Simulation summary

bixbyite indium oxide, carbon-on-oxygen substitution (C_O), q = +4, C relaxed into a vacancy–C_i-like complex, phonon–electron scattering omitted, n_def = 1 × 10^20 cm^-3 by PBEsol (partly with r2SCAN force constants) + T-matrix and Boltzmann transport (remark: the same calculation in r2SCAN missed its lab check on dopants that give free carriers; the defect's scattering is probably a little low; the change in the bonds probably reaches beyond the atoms calculated; rough, as an atom is too loosely held to be harmonic) -> lattice thermal conductivity reduction at 300 K 35 %, Δ(1/κ) at 300 K 42 m K/kW
wurtzite gallium nitride (P6_3mc, No. 186), hydrogen interstitial defect (H_i), direction-averaged, q = +1, n_def = 1e20 cm⁻³, carrier-phonon scattering not included by HSE06 (partly with r2SCAN force constants) + T-matrix and Boltzmann transport (remark: the same calculation in r2SCAN missed its lab check on dopants that give free carriers; the defect's scattering is probably a little low; rough, as an atom is too loosely held to be harmonic) -> lattice thermal conductivity reduction at 300 K 58 %, Δ(1/κ) at 300 K 5.8 m K/kW
cubic gallium arsenide, tin-on-gallium substitution (Sn_Ga), net charge +1 per defect, number density 1 x 10^20/cm^3, scattering by free charge carriers excluded by PBEsol (partly with r2SCAN force constants) + T-matrix and Boltzmann transport (remark: the same calculation in r2SCAN missed its lab check on dopants that give free carriers; the defect's scattering is probably a little low) -> lattice thermal conductivity reduction at 300 K 18 %, Δ(1/κ) at 300 K 6.1 m K/kW
wurtzite ZnO (P63mc), As on O's site, charge -1, no free-carrier scattering, 1e20 defects/cm³, averaged over directions by PBEsol (partly with r2SCAN force constants) + T-matrix and Boltzmann transport (remark: the same calculation in r2SCAN missed its lab check on dopants that give free carriers; the defect's scattering is probably a little low) -> lattice thermal conductivity reduction at 300 K 43 %, Δ(1/κ) at 300 K 16 m K/kW
α-Ga2O3 (R-3c), Ti on Ga's site, charge +1, no free-carrier scattering, 1e20 defects/cm³, averaged over directions by HSE06 (partly with r2SCAN force constants) + T-matrix and Boltzmann transport (remark: the same calculation in r2SCAN missed its lab check on dopants that give free carriers; the defect's scattering is probably a little low) -> lattice thermal conductivity reduction at 300 K 3.1 %, Δ(1/κ) at 300 K 2.2 m K/kW
alpha-germanium, zinc substitutional (Zn_Ge), net charge -2 per defect, number density 1 x 10^20/cm^3, scattering by free charge carriers excluded by r2SCAN + T-matrix and Boltzmann transport (remark: this method missed its lab check on dopants that give free carriers) -> lattice thermal conductivity reduction at 300 K 23 %, Δ(1/κ) at 300 K 4.9 m K/kW
wurtzite aluminum nitride, silicon-on-nitrogen substitution (Si_N), direction-averaged, q = -1, n_def = 1e20 cm⁻³, carrier-phonon scattering not included by PBEsol (partly with r2SCAN force constants) + T-matrix and Boltzmann transport (remark: the same calculation in r2SCAN missed its lab check on dopants that give free carriers; the defect's scattering is probably a little low; the change in the bonds probably reaches beyond the atoms calculated) -> lattice thermal conductivity reduction at 300 K 61 %, Δ(1/κ) at 300 K 4.9 m K/kW
alpha-alumina, cobalt-on-aluminum substitution (Co_Al), charge state -1, 3 unpaired electrons, free-carrier scattering neglected, defect concentration 1 × 10²⁰ cm⁻³, directionally averaged by HSE06 (partly with r2SCAN force constants) + T-matrix and Boltzmann transport (remark: the same calculation in r2SCAN missed its lab check on dopants that give free carriers; the defect's scattering is probably a little low; leaves out scattering by the defect's spin or reorientation) -> lattice thermal conductivity reduction at 300 K 16 %, Δ(1/κ) at 300 K 5.0 m K/kW